Relaxed structures from a DFT study of interstitial Zn in InAl3As4 (P-43m)

They can include metastable forms and reference structures, such as a clean host or a free molecule. Learned potentials proposed many of the starting structures, and made any amorphous part.

A periodic cell (Al18As24In6Zn), relaxed in r2SCAN:
49
Lattice="-5.7807 -5.7807 5.7807 -5.7807 5.7807 5.7807 -5.7807 0 -11.5614" pbc="T T T"
Al -8.675 -0.005 -8.663
As -7.304 1.505 -7.276
Al -8.67 -2.864 -5.785
In -5.77 0.002 -5.798
Al -8.672 2.905 -5.781
As -7.273 -1.498 -4.283
As -10.036 1.501 -4.29
As -10.137 -4.187 -4.235
Al -11.475 2.986 -2.958
Al -5.768 -2.872 -2.889
Al -8.665 -0.007 -2.902
Al -2.858 -0.023 -2.894
Al -11.648 -2.793 -2.83
Al -14.481 0.031 -2.849
Al -5.686 2.773 -2.817
As -12.982 1.592 -1.555
As -7.262 -4.265 -1.522
As -10.035 -1.514 -1.505
As -4.259 -1.508 -1.511
As -7.297 1.475 -1.491
As -10.008 4.329 -1.538
Al -8.652 -2.907 -0.002
Zn -14.449 -0.02 0
In -11.493 0.007 0.006
In -5.776 -0.02 -0.006
In -0.06 0.009 -0.018
Al -8.676 2.892 -0.025
As -10.007 -4.32 1.495
As -7.296 -1.503 1.5
As -1.525 -1.507 1.496
As -10.044 1.537 1.521
As -4.267 1.474 1.488
As -7.293 4.247 1.474
As -12.96 -1.585 1.562
Al -14.418 0.029 2.839
Al -5.87 2.776 2.812
Al -5.796 -2.872 2.883
Al -8.7 -0.021 2.888
As -4.373 4.196 4.212
As -7.299 -4.243 4.259
As -10.046 -1.532 4.302
As -4.288 -1.498 4.275
As -7.333 1.466 4.279
Al -8.668 -2.888 5.804
In -11.561 -0.007 5.779
In -5.79 0.003 5.789
Al -8.689 2.874 5.78
As -7.331 -1.45 7.311
As -10.081 1.516 7.298

A periodic cell (Al18As24In6Zn, charge +1, atomic moments summing to 0.5 μB), relaxed in r2SCAN:
49
Lattice="-5.7807 -5.7807 5.7807 -5.7807 5.7807 5.7807 -5.7807 0 -11.5614" pbc="T T T"
As -7.298 1.488 -7.323
In -5.685 0.073 -5.882
Al -8.664 -2.894 -5.845
Al -8.661 2.864 -5.801
As -10.106 -4.36 -4.359
As -7.211 -1.459 -4.345
As -10.055 1.494 -4.308
Al -11.598 -2.9 -2.919
Zn -8.668 -2.931 -2.914
Al -8.651 0.048 -2.908
Al -2.87 -0.019 -2.902
Al -11.545 2.869 -2.915
Al -5.758 2.872 -2.901
As -10.094 -1.455 -1.471
As -4.25 -1.506 -1.505
As -13.063 1.501 -1.541
As -7.251 1.498 -1.509
As -10.034 4.223 -1.522
Al -8.643 -2.895 0.026
In -5.752 -0.01 -0.011
Al -8.644 2.864 -0.013
In -11.621 0.078 0.067
As -10.025 -4.28 1.504
As -13.05 -1.555 1.487
As -7.25 -1.508 1.496
As -10.008 1.488 1.509
As -4.256 1.49 1.483
As -7.291 4.234 1.515
Al -5.762 -2.913 2.869
Al -14.435 -0.07 2.872
Al -8.629 -0.021 2.889
Al -2.892 -0.021 2.856
Al -11.49 2.881 2.882
Al -5.761 2.859 2.871
As -7.273 -4.291 4.243
As -10.005 -1.548 4.24
As -4.278 -1.507 4.245
As -4.233 4.232 4.229
As -12.986 1.428 4.314
As -7.269 1.496 4.26
In -5.852 5.645 5.667
Al -8.646 -2.922 5.765
In -11.464 -0.135 5.843
In -5.775 -0.011 5.752
Al -8.664 2.861 5.763
As -7.278 -1.507 7.249
As -10.038 1.483 7.276
As -7.297 4.232 7.285
Al -8.657 -0.019 8.645

A periodic cell (Al18As24In6Zn, charge +1, atomic moments summing to 0.5 μB), relaxed in r2SCAN:
49
Lattice="-5.7807 -5.7807 5.7807 -5.7807 5.7807 5.7807 -5.7807 0 -11.5614" pbc="T T T"
Al -8.669 -0.01 -8.671
As -10.046 -1.504 -7.281
As -7.281 1.487 -7.299
Al -8.681 -2.881 -5.785
In -5.788 -0.007 -5.791
Al -8.724 2.829 -5.844
In -11.547 5.761 -5.784
As -10.061 -4.263 -4.293
As -13.056 -1.51 -4.252
As -7.297 -1.497 -4.289
As -10.064 1.489 -4.278
Al -11.565 -2.907 -2.89
Al -5.779 -2.822 -2.889
Al -14.449 -0.005 -2.889
Al -8.666 0.005 -2.899
Al -2.892 0.008 -2.878
Al -5.779 2.835 -2.89
Al -11.566 2.893 -2.922
As -7.304 -4.247 -1.472
As -10.036 -1.52 -1.525
As -4.258 -1.5 -1.491
As -13.089 1.54 -1.531
As -7.279 1.486 -1.498
As -10.072 4.28 -1.529
In -11.571 0.004 -0.116
Al -8.631 2.947 -0.063
In -5.766 -0.006 0.007
Al -8.707 -2.832 0.068
As -10.06 -4.295 1.5
As -13.087 -1.536 1.465
As -7.264 -1.496 1.53
As -1.509 -1.502 1.499
As -10.034 1.531 1.474
As -4.278 1.488 1.521
As -7.3 4.267 1.526
Al -5.775 -2.889 2.923
Al -14.499 0.009 2.875
Zn -11.562 0.007 2.891
Al -8.618 0.01 2.907
Al -5.777 2.874 2.893
As -7.274 -4.292 4.286
As -10.028 -1.537 4.314
As -7.277 1.517 4.298
As -4.279 4.266 4.251
Al -8.614 -2.95 5.848
In -5.785 -0.018 5.783
Al -8.657 2.898 5.789
In -11.544 0.004 5.892
As -10.032 1.538 7.315

A periodic cell (Al18As24In6Zn, charge +2), relaxed in HSE06 with forces of up to 0.11 eV/Å left:
49
Lattice="-5.7807 -5.7807 5.7807 -5.7807 5.7807 5.7807 -5.7807 0 -11.5614" pbc="T T T"
As -7.304 1.481 -7.303
Al -8.662 -2.899 -5.879
In -5.686 0.056 -5.889
Al -8.674 2.87 -5.799
As -10.09 -4.344 -4.346
As -7.223 -1.487 -4.33
As -10.056 1.488 -4.311
As -13.064 4.25 -4.275
Al -11.635 -2.901 -2.918
Zn -8.674 -2.936 -2.914
Al -2.867 -0.015 -2.902
Al -8.651 0.062 -2.908
Al -11.542 2.869 -2.927
Al -5.764 2.868 -2.892
As -10.08 -1.483 -1.482
As -4.233 -1.509 -1.504
As -13.045 1.484 -1.549
As -7.251 1.49 -1.504
As -10.039 4.22 -1.518
In -5.749 -0.02 -0.013
Al -8.631 2.872 -0.013
Al -8.644 -2.9 0.066
In -11.624 0.064 0.067
As -10.047 -4.302 1.509
As -13.046 -1.556 1.482
As -7.249 -1.503 1.499
As -10.003 1.482 1.486
As -4.262 1.489 1.482
As -7.279 4.251 1.506
Al -5.764 -2.909 2.87
Al -14.434 -0.092 2.873
Al -8.633 -0.014 2.886
Al -2.893 -0.015 2.857
Al -11.454 2.882 2.883
Al -5.762 2.855 2.871
As -7.278 -4.273 4.249
As -10.022 -1.533 4.237
As -4.275 -1.508 4.241
As -12.999 1.447 4.303
As -7.264 1.491 4.261
In -5.772 -0.02 5.75
In -5.866 5.655 5.656
Al -8.663 -2.916 5.768
Al -8.644 2.863 5.761
In -11.446 -0.119 5.854
As -7.287 -1.505 7.247
As -10.032 1.505 7.273
Al -8.661 -0.015 8.644
As -10.023 -1.534 10.018

A periodic cell (Al18As24In6Zn, charge +1, net moment 1 μB), relaxed in HSE06:
49
Lattice="-5.7807 -5.7807 5.7807 -5.7807 5.7807 5.7807 -5.7807 0 -11.5614" pbc="T T T"
As -7.286 1.486 -7.288
Al -8.67 -2.822 -5.783
In -5.768 0.002 -5.785
Al -8.67 2.839 -5.782
As -10.091 -4.244 -4.262
As -7.266 -1.493 -4.275
As -10.054 1.482 -4.278
Al -5.769 -2.879 -2.888
Al -8.653 0.001 -2.895
Al -2.887 -0.01 -2.896
Al -11.499 2.945 -2.939
Al -11.625 -2.832 -2.849
Al -5.711 2.821 -2.838
As -7.259 -4.262 -1.501
As -10.026 -1.527 -1.524
As -4.269 -1.502 -1.509
As -13.03 1.535 -1.523
As -7.286 1.496 -1.499
As -10.038 4.289 -1.506
Al -8.651 -2.897 0.005
Zn -14.452 -0.015 0.001
In -11.441 0 0.001
In -5.778 -0.011 -0.007
In -0.113 0 -0.011
Al -8.658 2.893 -0.007
As -10.032 -4.291 1.492
As -13.018 -1.535 1.525
As -7.286 -1.497 1.501
As -1.533 -1.522 1.518
As -10.032 1.532 1.523
As -4.278 1.494 1.494
As -7.29 4.276 1.49
Al -5.849 2.823 2.833
Al -5.793 -2.88 2.882
Al -14.432 0.017 2.931
Al -8.672 -0.008 2.89
Al -2.907 0.003 2.89
As -4.316 4.244 4.248
As -7.31 -4.249 4.255
As -10.047 -1.508 4.283
As -4.292 -1.495 4.266
As -7.307 1.49 4.284
Al -8.684 -2.889 5.786
In -11.559 -0.013 5.775
In -5.789 0.001 5.774
Al -8.688 2.885 5.772
As -7.301 -1.489 7.28
As -10.083 1.519 7.275
Al -8.689 0.018 8.623

A periodic cell (Al18As24In6Zn), relaxed in HSE06 with forces of up to 0.11 eV/Å left:
49
Lattice="-5.7807 -5.7807 5.7807 -5.7807 5.7807 5.7807 -5.7807 0 -11.5614" pbc="T T T"
As -7.319 1.516 -7.283
As -10.069 4.278 -7.266
Al -8.717 -2.845 -5.772
In -5.777 0.056 -5.79
Al -8.687 2.884 -5.761
As -10.136 -4.273 -4.279
As -7.286 -1.426 -4.273
As -10.098 1.53 -4.261
Al -11.626 -2.9 -2.914
Al -2.891 0.027 -2.867
Al -8.657 0.077 -2.905
Al -11.595 2.892 -2.874
Al -5.803 2.886 -2.881
Al -5.793 -2.847 -2.838
As -9.937 -1.626 -1.628
As -4.271 -1.463 -1.472
As -13.065 1.486 -1.493
As -7.302 1.536 -1.466
As -10.092 4.25 -1.47
As -7.292 -4.277 -1.421
In -11.4 -0.148 -0.158
In -5.792 0.025 0.022
In -0.047 -0.016 -0.008
Al -8.689 2.896 0.038
Al -8.653 -2.9 0.061
Zn -12.964 1.383 1.405
As -10.063 -4.265 1.53
As -13.058 -1.502 1.491
As -7.291 -1.473 1.533
As -1.535 -1.497 1.529
As -10.069 1.487 1.514
As -4.298 1.541 1.515
As -7.308 4.286 1.534
Al -5.797 -2.863 2.906
Al -14.512 0.009 2.947
Al -8.679 0.01 2.923
Al -2.919 0.028 2.882
Al -5.802 2.909 2.913
As -7.299 -4.246 4.29
As -10.076 -1.502 4.282
As -4.305 -1.459 4.27
As -7.314 1.535 4.295
Al -8.689 -2.868 5.792
In -11.552 -0.016 5.824
In -5.811 0.025 5.787
Al -8.694 2.913 5.808
As -7.318 -1.472 7.291
As -10.074 1.527 7.313
Al -8.702 0.011 8.685

A periodic cell (Al18As24In6Zn, charge +2), relaxed in DD-RSH-CAM with forces of up to 0.12 eV/Å left:
49
Lattice="-5.7807 -5.7807 5.7807 -5.7807 5.7807 5.7807 -5.7807 0 -11.5614" pbc="T T T"
As -7.306 1.482 -7.304
Al -8.662 -2.899 -5.881
In -5.684 0.059 -5.891
Al -8.675 2.87 -5.8
As -10.094 -4.35 -4.351
As -7.218 -1.482 -4.336
As -10.055 1.488 -4.311
As -13.065 4.249 -4.274
Al -11.636 -2.901 -2.918
Zn -8.673 -2.935 -2.913
Al -2.867 -0.015 -2.902
Al -8.651 0.061 -2.908
Al -11.542 2.87 -2.927
Al -5.764 2.868 -2.892
As -13.045 1.484 -1.55
As -10.085 -1.478 -1.476
As -4.232 -1.51 -1.504
As -7.252 1.49 -1.504
As -10.039 4.218 -1.518
In -5.749 -0.019 -0.013
Al -8.63 2.872 -0.013
Al -8.644 -2.9 0.066
In -11.626 0.066 0.069
As -10.046 -4.301 1.511
As -13.047 -1.558 1.482
As -7.249 -1.503 1.5
As -10.002 1.483 1.487
As -4.261 1.49 1.483
As -7.28 4.251 1.507
Al -5.764 -2.91 2.871
Al -14.434 -0.094 2.873
Al -8.633 -0.015 2.887
Al -2.893 -0.016 2.857
Al -11.454 2.882 2.883
Al -5.762 2.855 2.871
As -7.28 -4.272 4.249
As -10.021 -1.534 4.236
As -4.275 -1.508 4.241
As -12.993 1.441 4.308
As -7.264 1.492 4.261
In -5.773 -0.019 5.75
In -5.867 5.655 5.655
Al -8.663 -2.916 5.767
Al -8.644 2.863 5.761
In -11.445 -0.12 5.855
As -7.288 -1.506 7.247
As -10.031 1.506 7.275
Al -8.661 -0.016 8.644
As -10.022 -1.535 10.017

A periodic cell (Al18As24In6Zn, charge +1, net moment 1 μB), relaxed in DD-RSH-CAM:
49
Lattice="-5.7807 -5.7807 5.7807 -5.7807 5.7807 5.7807 -5.7807 0 -11.5614" pbc="T T T"
As -7.285 1.484 -7.29
Al -8.67 -2.817 -5.784
In -5.767 0.002 -5.784
Al -8.67 2.833 -5.782
As -10.091 -4.241 -4.26
As -7.266 -1.492 -4.273
As -10.055 1.481 -4.277
Al -5.769 -2.878 -2.887
Al -8.653 0 -2.894
Al -2.886 -0.01 -2.895
Al -11.497 2.948 -2.939
Al -11.626 -2.829 -2.848
Al -5.709 2.818 -2.837
As -7.259 -4.261 -1.5
As -10.024 -1.53 -1.525
As -4.269 -1.501 -1.509
As -13.03 1.538 -1.526
As -7.287 1.497 -1.499
As -10.037 4.287 -1.505
Al -8.65 -2.896 0.006
Zn -14.452 -0.015 0.001
In -11.437 -0.001 0
In -5.778 -0.008 -0.008
In -0.119 -0.001 -0.01
Al -8.656 2.892 -0.006
As -10.03 -4.291 1.492
As -13.018 -1.538 1.527
As -7.286 -1.496 1.501
As -1.535 -1.525 1.519
As -10.031 1.534 1.525
As -4.277 1.495 1.495
As -7.29 4.276 1.492
Al -5.85 2.821 2.832
Al -5.794 -2.88 2.881
Al -14.432 0.016 2.935
Al -8.672 -0.008 2.889
Al -2.907 0.002 2.89
As -4.316 4.241 4.247
As -7.312 -4.247 4.253
As -10.047 -1.508 4.281
As -4.293 -1.495 4.264
As -7.309 1.491 4.284
Al -8.685 -2.889 5.784
In -11.559 -0.013 5.774
In -5.79 0 5.773
Al -8.689 2.884 5.77
As -7.303 -1.49 7.278
As -10.084 1.521 7.275
Al -8.69 0.018 8.619

A periodic cell (Al18As24In6Zn), relaxed in DD-RSH-CAM with forces of up to 0.10 eV/Å left:
49
Lattice="-5.7807 -5.7807 5.7807 -5.7807 5.7807 5.7807 -5.7807 0 -11.5614" pbc="T T T"
As -7.319 1.516 -7.283
As -10.066 4.276 -7.265
Al -8.727 -2.837 -5.783
In -5.78 0.056 -5.787
Al -8.685 2.883 -5.759
As -10.126 -4.273 -4.278
As -7.287 -1.437 -4.273
As -10.097 1.53 -4.259
Al -11.625 -2.904 -2.916
Al -2.886 0.03 -2.867
Al -8.654 0.076 -2.908
Al -11.598 2.887 -2.872
Al -5.805 2.885 -2.883
Al -5.782 -2.838 -2.828
As -9.928 -1.635 -1.636
As -4.262 -1.455 -1.465
As -13.069 1.484 -1.488
As -7.305 1.536 -1.467
As -10.099 4.239 -1.463
As -7.292 -4.277 -1.432
In -11.392 -0.153 -0.166
In -5.793 0.028 0.024
In -0.044 -0.016 -0.008
Al -8.69 2.891 0.042
Al -8.651 -2.904 0.059
Zn -12.966 1.385 1.406
As -10.063 -4.265 1.53
As -13.058 -1.497 1.491
As -7.295 -1.473 1.531
As -1.533 -1.496 1.532
As -10.074 1.486 1.518
As -4.298 1.546 1.514
As -7.31 4.287 1.533
Al -5.799 -2.86 2.903
Al -8.679 0.01 2.924
Al -2.918 0.032 2.878
Al -5.802 2.912 2.912
Al -14.522 -0.002 2.956
As -7.297 -4.243 4.293
As -10.076 -1.504 4.279
As -4.311 -1.451 4.262
As -7.315 1.538 4.293
Al -8.689 -2.864 5.792
In -11.552 -0.016 5.822
In -5.814 0.028 5.787
Al -8.691 2.914 5.811
As -7.317 -1.472 7.294
As -10.074 1.529 7.313
Al -8.704 0.01 8.685

A periodic cell (Al18As24In6Zn, charge +1, net moment 1 μB), relaxed in HSE06:
49
Lattice="-5.7807 -5.7807 5.7807 -5.7807 5.7807 5.7807 -5.7807 0 -11.5614" pbc="T T T"
Al -8.669 -0.012 -8.671
As -10.053 -1.499 -7.276
As -7.276 1.48 -7.295
Al -8.68 -2.881 -5.786
In -5.782 -0.008 -5.786
Al -8.725 2.826 -5.846
In -11.545 5.768 -5.785
As -10.06 -4.262 -4.292
As -13.053 -1.507 -4.255
As -7.296 -1.495 -4.29
As -10.064 1.489 -4.276
Al -11.567 -2.908 -2.89
Al -5.779 -2.819 -2.889
Al -14.45 -0.006 -2.89
Al -8.666 0.005 -2.897
Al -2.892 0.007 -2.879
Al -5.779 2.835 -2.89
Al -11.569 2.89 -2.918
As -7.305 -4.245 -1.468
As -10.039 -1.52 -1.524
As -4.26 -1.498 -1.49
As -13.085 1.531 -1.525
As -7.278 1.485 -1.499
As -10.074 4.279 -1.527
In -11.566 0.001 -0.111
Al -8.628 2.95 -0.064
In -5.772 -0.008 0.003
Al -8.709 -2.829 0.07
As -10.059 -4.296 1.5
As -13.09 -1.537 1.462
As -7.261 -1.498 1.528
As -1.503 -1.497 1.495
As -10.032 1.534 1.471
As -4.284 1.481 1.517
As -7.298 4.267 1.526
Al -5.773 -2.892 2.921
Al -14.502 0.009 2.878
Zn -11.562 0.007 2.891
Al -8.616 0.008 2.904
Al -5.775 2.874 2.892
As -7.275 -4.292 4.284
As -10.027 -1.539 4.318
As -7.279 1.518 4.295
As -4.282 4.269 4.255
In -5.788 -0.01 5.783
Al -8.657 2.899 5.79
Al -8.614 -2.953 5.851
In -11.549 0 5.888
As -10.036 1.531 7.308

A periodic cell (Al18As24In6Zn, charge +1, net moment 1 μB), relaxed in DD-RSH-CAM:
49
Lattice="-5.7807 -5.7807 5.7807 -5.7807 5.7807 5.7807 -5.7807 0 -11.5614" pbc="T T T"
As -10.05 -1.501 -7.279
As -7.279 1.484 -7.298
Al -8.681 -2.88 -5.785
In -5.782 -0.008 -5.788
Al -8.726 2.824 -5.845
In -11.545 5.768 -5.786
As -10.06 -4.26 -4.291
As -13.057 -1.509 -4.252
As -7.298 -1.495 -4.288
As -10.064 1.49 -4.273
Al -11.567 -2.908 -2.891
Al -5.779 -2.814 -2.889
Al -14.451 -0.004 -2.89
Al -8.667 0.004 -2.897
Al -2.891 0.007 -2.879
Al -5.779 2.829 -2.89
Al -11.57 2.89 -2.918
As -7.307 -4.243 -1.469
As -10.037 -1.523 -1.527
As -4.258 -1.498 -1.49
As -13.089 1.535 -1.526
As -7.281 1.484 -1.499
As -10.073 4.276 -1.528
In -11.567 0 -0.115
Al -8.627 2.951 -0.065
In -5.772 -0.008 0.005
Al -8.71 -2.827 0.07
As -10.057 -4.297 1.5
As -13.092 -1.54 1.464
As -7.262 -1.501 1.53
As -1.505 -1.499 1.498
As -10.03 1.537 1.472
As -4.282 1.485 1.52
As -7.301 4.264 1.528
Al -5.772 -2.892 2.922
Al -14.505 0.008 2.878
Zn -11.561 0.005 2.891
Al -8.612 0.008 2.904
Al -2.889 -0.01 2.89
Al -5.775 2.874 2.893
As -7.275 -4.29 4.282
As -10.025 -1.542 4.316
As -7.279 1.52 4.295
As -4.278 4.267 4.252
In -5.788 -0.011 5.784
Al -8.656 2.9 5.789
Al -8.613 -2.954 5.85
In -11.548 0 5.893
As -10.033 1.536 7.31

A periodic cell (Al18As24In6Zn, charge +1, atomic moments summing to 0.5 μB), relaxed in r2SCAN:
49
Lattice="-5.7807 -5.7807 5.7807 -5.7807 5.7807 5.7807 -5.7807 0 -11.5614" pbc="T T T"
Zn -5.781 0.007 -8.67
As -7.307 1.533 -7.254
Al -8.636 -2.834 -5.846
In -5.768 0.003 -5.67
Al -8.712 2.949 -5.715
As -10.038 -4.249 -4.309
As -7.305 -1.515 -4.257
As -10.064 1.486 -4.282
Al -11.565 -2.822 -2.892
Al -8.678 0.007 -2.88
Al -2.894 -0.005 -2.891
Al -11.566 2.835 -2.892
Al -5.78 2.893 -2.858
As -7.282 -4.262 -1.485
As -10.044 -1.501 -1.493
As -4.283 -1.516 -1.53
As -13.063 1.484 -1.499
As -7.28 1.489 -1.498
As -10.033 4.242 -1.468
Al -8.662 -2.882 0.007
In -11.55 -0.008 0.007
In -5.772 -0.02 -0.007
Al -8.618 2.831 0.066
As -10.037 -4.241 1.533
As -13.05 -1.497 1.528
As -7.294 -1.502 1.497
As -10.064 1.489 1.52
As -4.286 1.517 1.485
As -7.279 4.271 1.528
Al -5.79 -2.889 2.858
Al -14.403 0.01 2.906
Al -8.674 -0.01 2.888
Al -2.943 0.01 2.874
Al -11.562 2.875 2.891
Al -5.788 2.873 2.889
As -7.314 -4.242 4.248
As -10.05 -1.503 4.28
As -4.296 -1.499 4.25
As -7.286 1.486 4.261
Al -8.727 2.828 5.717
Al -8.686 -2.882 5.775
In -11.572 -0.018 5.779
In -5.793 -0.005 5.769
As -7.311 4.247 7.244
As -7.302 -1.496 7.27
As -10.069 1.488 7.28
Al -8.671 0.007 8.66
As -10.041 -1.519 10.035
In -11.576 0.004 11.445
